With r²SCAN0, we obtain for Sr23CuHf4O32 in Cm (remark: the magnetic order is undecided) a highest magnetic moment on any atom of 0.72 μB and a saturation magnetisation μ_0M_s of 0.01 T.
With r²SCAN+rVV10, we obtain for ilmenite cadmium titanate in R-3, No. 148 a bulk modulus B of 176 GPa. Measurements on CdTiO3 (phase not stated) find a bulk modulus of 214 GPa.
Calculations on the (001) surface plane of NaTeF<sub>5</sub> (sodium pentafluorotellurate(IV)) in Pnma, No. 62 with r²SCAN+rVV10 yield a specific surface energy of 0.34 J/m².
With HSE06, we obtain for CuSc<sub>8</sub>Al<sub>7</sub>F<sub>48</sub> in P-1, No. 2 a calculated band gap of 4.17 eV.
With r2SCAN, we obtain for CoNiSi2 in P21/m a volume per atom of 11.7 A^3/atom.
With HSE06, we obtain for Ga<sub>5</sub>As<sub>3</sub>Te<sub>3</sub> in Pc, No. 7 a calculated minimum direct band gap of 0.67 eV and a calculated E<sub>g</sub>^SOC of 0.56 eV.
Calculations on orthorhombic beryllium silicon nitride in Pna2<sub>1</sub>, No. 33 with DD-r²SCANH yield a DD-r2SCANH minimum direct gap minus fundamental gap of 0.17 eV.
Calculations on Mg<sub>3</sub>HgZn<sub>12</sub>Te<sub>16</sub> in I-4m2, No. 119 with DD-RSH-CAM with spin-orbit coupling yield a calculated band gap of 2.40 eV.
With r2SCAN, we obtain for the (01-1) surface of Ni3Pt2 in P-1 a ΔE_O* (r2SCAN) of 0.091 eV.
Calculations on the (010) surface of CdZn2Se3 in Cc with r²SCAN+rVV10 yield a semi-local DFT electron affinity (EA) of 4.36 eV and a depth of the valence band maximum below the vacuum level in semilocal DFT of 5.92 eV.
Calculations on CaBi<sub>2</sub>Se<sub>4</sub> in R-3m, No. 166 with HSE06 yield a calculated band gap of 1.73 eV.
With r2SCAN, we obtain for Li<sub>4</sub>MgSi in P6/mmm, No. 191 a volume per atom of 16.0 A^3/atom.
Calculations on a P interstitial defect (P<sub>i</sub>) in V<sub>8</sub>C<sub>7</sub> in P4<sub>3</sub>32, No. 212 with r2SCAN yield a P binding energy (one added atom) of -2.65 eV, an effective volume of one added phosphorus atom of 10.4 Å3 and a change in the cell's net magnetic moment due to a single phosphorus interstitial of 0.00 μB.
With PET-MAD, by heating in classical dynamics, we obtain for CdGe<sub>2</sub>O<sub>5</sub> in P-1, No. 2 (temperature: 1600) a temperature of the first symmetry change of the time-averaged structure in molecular dynamics with a universal interatomic potential of 350 K.
Calculations on the (001) surface of HfVGe in I4/mmm with r2SCAN yield a ΔE_F* (r2SCAN) of -2.693 eV.
Calculations on a (102)-oriented Sr<sub>8</sub>GaAl<sub>11</sub>O<sub>24</sub>Se<sub>2</sub> surface in P-4, No. 81 with r2SCAN yield a specific surface energy of 1.32 J/m².
With r2SCAN, we obtain for SrSnS<sub>3</sub> in Pnma, No. 62 a bulk modulus B of 56 GPa.
Calculations on scheelite samarium vanadate with r2SCAN yield a D<sub>calc</sub> of 5.90 g/cc and an energy relative to the most stable decomposition products of 21 meV per atom.
Calculations on MgIn2Te4 in R-3m with r²SCAN+rVV10 yield a magnetic moment of 0.00 Bohr magnetons per atom.
With r²SCAN+rVV10, we obtain for TlAc4Te3 in I4/mmm a shear elastic modulus of 26 GPa and a Young's modulus of 67 GPa.
With r2SCAN, we obtain for ScMnPt6 in Fm-3m a volume per atom of 15.4 A^3/atom.
Calculations on CoZr<sub>6</sub>Cl<sub>15</sub> in Im-3m, No. 229 with r²SCAN+rVV10 yield a volume per atom of 23.9 A^3/atom.
Calculations on Zn<sub>2</sub>AlO<sub>2</sub>N in Cmc2<sub>1</sub>, No. 36 with HSE06 yield a calculated minimum direct band gap of 3.31 eV.
With r2SCAN, we obtain for Mn3Co2RhAs3 in Amm2 a bulk modulus B of 116 GPa.